formula, theory, remark, result
"FeAl3Si2(110)/cubic CuI(110) interface, lattice match 2", r2SCAN+rVV10 with HSE06 band edges, this method failed a lab check: a barrier's change between two metals on one substrate, electron barrier 2.03 eV; hole barrier 0.524 eV
Fm-3m NaCl(110) on R-3m KPrO2(10-14), r2SCAN+rVV10 with HSE06 band edges, 4f levels left out, valence offset (film less substrate) -1.60 eV; conduction offset (film less substrate) 0.0629 eV